PBEsol with the coupling to phonons run on HfBeSi (P63/mmc) finished: γ = 0.99 mJ/(mol K²)